cubic Mg1 S8 Y4 Zn1 (F$\bar{4}$3m); DFT (r2SCAN); electron effective mass m*: 0.34 mₑ
monoclinic Ge1 O6 Si2 (C2); RPBE; electron effective mass m*: 0.55 mₑ
rhombohedral Al2 Ga1 In2 P5 (R3m); DFT-PBEsol; electron effective mass m*: 0.13 mₑ
rhombohedral Li1 N2 Na1 O6 (R$\bar{3}$); DFT-PBEsol; electron effective mass m*: 3.01 mₑ
monoclinic Cd2 Hg1 S4 Se1 Zn2 (Cm); DFT-PBEsol; electron effective mass m*: 0.10 mₑ
monoclinic Al2 Mg1 N8 Si3 Zn2 (Pm); DFT (r2SCAN); electron effective mass m*: 0.36 mₑ
monoclinic S1 Se3 Sn2 (P2$_1$/m), 2D sheet, 3 layers; rev-vdW-DF2 (remark: doubtful); electron effective mass m*: 0.49 mₑ
orthorhombic Ag5 Br1 Cl3 I1 (Imm2); GFN1-xTB (tight binding); electron effective mass m*: 0.60 mₑ
monoclinic S1 Sb4 Se1 Te4 (Cm); GLLB-SC; electron effective mass m*: 0.31 mₑ
GeSi3O8 (C2); DFT-PBE; electron effective mass m*: 0.65 mₑ
monoclinic Al2 Ga1 In1 O8 Zn2 (C2/m); PBE+D3(BJ); electron effective mass m*: 0.27 mₑ
rhombohedral Li1 Na1 O6 Ta2 (R3); rSCAN; electron effective mass m*: 0.91 mₑ
cubic Al4 As1 P3 (P$\bar{4}$3m); DFT-PBE; electron effective mass m*: 0.30 mₑ
orthorhombic Cr1 Mo1 O12 W2 (Imm2); DFT-PBEsol (remark: doubtful); electron effective mass m*: 8.89 mₑ
monoclinic Al1 In1 N6 Sc4 (C2/m); DFT (r2SCAN); electron effective mass m*: 0.43 mₑ
rhombohedral K1 O3 Rb1 Sn2 (R$\bar{3}$m); DFT-PBEsol; electron effective mass m*: 0.27 mₑ
orthorhombic Mo1 O6 W1 (Pmc2$_1$); r²SCAN+rVV10; electron effective mass m*: 0.79 mₑ
tetragonal Ag1 Al2 Cu1 S4 (I$\bar{4}$); DFT (LDA); electron effective mass m*: 0.19 mₑ
3R-MoSe$_2$, 2D sheet, 2 layers; rev-vdW-DF2; electron effective mass m*: 0.67 mₑ
monoclinic Al1 Ga2 In1 O6 (Cm); DFT-PBEsol; electron effective mass m*: 0.25 mₑ
orthorhombic I1 Sb1 Se1 (Pnma); DFT (LDA); electron effective mass m*: 0.24 mₑ
trigonal Cd1 Mg3 O6 Zn2 (P3m1); PBE+D3(BJ); electron effective mass m*: 0.30 mₑ
monoclinic As1 Cd2 P3 (C2); DFT (r2SCAN); electron effective mass m*: 0.29 mₑ
cubic F3 Ga1 (Pm$\bar{3}$m); DFT-PBEsol; electron effective mass m*: 0.37 mₑ
monoclinic Al2 Ga1 O6 Sc1 (P2$_1$/c); DFT (r2SCAN); electron effective mass m*: 0.43 mₑ
As1 O4 Sb1, 2D sheet; DFT-PBEsol; electron effective mass m*: 0.57 mₑ
triclinic Al2 As3 In4 P2 Sb1 (P1); DFT-PBEsol (remark: doubtful: the gap is so narrow that the bands may be inverted); electron effective mass m*: 0.05 mₑ
MnBi2Se2Te2 (R3m); DFT (LDA); electron effective mass m*: 0.12 mₑ
monoclinic Bi1 Sb1 Se1 Te2 (P2$_1$/m), 2D sheet, 2 layers; r²SCAN+rVV10; electron effective mass m*: 0.10 mₑ
skippenite (Bi$_2$Se$_2$Te); LDA (VWN); electron effective mass m*: 0.11 mₑ
Bi3SbS2Se4 (Cm); optB88-vdW (remark: doubtful: the gap is so narrow that the bands may be inverted); electron effective mass m*: 0.13 mₑ
rhombohedral MoS$_2$, 2D sheet, 1 layer; rSCAN; electron effective mass m*: 0.47 mₑ